{"formula": "polar Pca2_1 Hf₀.₅Zr₀.₅O₂(001) slab between the Ta faces of two TaN(111) electrodes shorted together", "case": "8 cation planes thick, ordered alloy, rock-salt TaN strained to fit the film, abrupt single-domain model, polarization counted from cubic fluorite, with 1/2 O added and 1/2 H added for each outermost cation at its top interface", "xc": "PBEsol on r²SCAN+rVV10 geometries", "remark": "not checked against measurements; an electrode reconstructed", "energy difference between the polarities (polarized up minus down) [J/m²]": 0.12}